{"formula": "InGaO3", "case": "thin film exposing the (100) face, roughly 13 angstroms thick, using the ordered phase's crystallographic axes, outermost indium atoms replaced by gadolinium", "xc": "r²SCAN", "largest spin moment on one atom [μB]": 6.810}
{"formula": "ordered Sn0.25Si0.75O2", "sg": "Cmmm", "case": "point defect N_O (next to 2 Si and 1 Sn), 3.12% N substitution", "xc": "LDA", "remark": "doubtful", "largest spin moment on one atom [μB]": 0.463}